Within r2SCAN+rVV10, the KMo₂As₂ (001) surface (space group I4/mmm, No. 139) (another termination) is found to have an E_surf of 0.9 J m⁻².

Within r2SCAN+rVV10, the Zr₃SnB (210) surface (space group Pm3̄m, No. 221) is found to have an E_surf of 2.1 J m⁻².